First-principles data

Mo(110) with half a monolayer of O adsorbed at three-fold hollows in a (2×1) pattern, surface Mo atom (bonded to H, O and 10 Mo, and to O of the adsorbate; 1.1 Å below the adsorbate-free surface's top heavy atom) beside reacted acetylacetone (enol) (split into C5H7O2 (on Mo) and H (on Mo)), at a coverage of 0.89/nm² by r2SCAN+rVV10 (remark: other products may be lower) -> bond length Mo-H 2.07 Å, bond length Mo-O 2.08 Å, shortest bond length Mo-Mo 2.69 Å, longest bond length Mo-Mo 3.20 Å, bond length Mo-O (to the adsorbate) 2.17 Å